DFT results

| compound | space group | method | result |
|---|---|---|---|
| V3Mn4Si | R-3m | DFT-r2SCAN | Si local moment -0.05 μB |
| Ba4Bi3FeO12 | Im-3m | r2SCAN+U | Fe local moment 3.91 μB |